First-principles data

When Si: the Si(001) surface with 3 O added, structure e5021b is calculated with PBEsol, the relative energy (starting structure = 0) is -0.52 eV.